Simulation summary

* Σ3 twist (110) grain boundary in Cu, second form, with its roomy atom taken out and its tight atom taken out, in a 2-fold cell: LDA (CP2K, on a learned potential's structure) specific resistance 0.2472 fΩ m²
* (110) twist grain boundary (Σ = 3) of Mo with S inserted interstitially in cavity 1: LDA (SIESTA, on a learned potential's structure, single-ζ) specific resistance 1.182 fΩ m²
* S-doped Cu Σ5(210) grain boundary (interstitial site 1, 2× cell): LDA (SIESTA, unrelaxed, basis: double-ζ polarised) specific resistance 0.5424 fΩ m²
* Mo Σ3(111) GB with two C interstitials (sites 1 and 3): r2SCAN (CP2K, on a learned potential's structure) specific resistance 1.160 fΩ m²
* (11-24) grain boundary in Ru with interstitial C at site 1: LDA (CP2K, on a learned potential's structure) specific resistance 0.6142 fΩ m²
* Σ7 twist (0001) grain boundary in Ru with S for its roomy atom and S for its tight atom: r2SCAN (our DFT code, on a learned potential's structure) specific resistance 0.6693 fΩ m²
* (10-11) grain boundary in Ru with interstitial O at site 3: LDA (SIESTA, on a learned potential's structure, basis: double-ζ polarised, mesh ang: 30, reach ang: 12, transmission mesh ang: 130) specific resistance 0.5789 fΩ m²
* variant 2 of the Ru (10-15) GB: LDA (CP2K, on a learned potential's structure) specific resistance 0.6421 fΩ m²
* Cu Σ3(111) CSL boundary with O solute in interstitial void no. 3 (3-fold simulation cell): LDA (SIESTA, unrelaxed, minimal basis) specific resistance 0.7593 fΩ m²
* Σ3(111) molybdenum grain boundary with oxygen segregated to interstitial site 1: r2SCAN (our DFT code, on a learned potential's structure, lead ang: 30) specific resistance 0.9009 fΩ m²